Calculated properties

| Formula | Space group | Case | Functional | Remark | m_h* (harmonic average over directions) [m₀] |
|---|---|---|---|---|---|
| monoclinic Cs2Mg2KTlTe4 | Cm, No. 8 | shear strain of +3% between the [100] and [010] directions | r²SCAN | doubtful | 0.751 |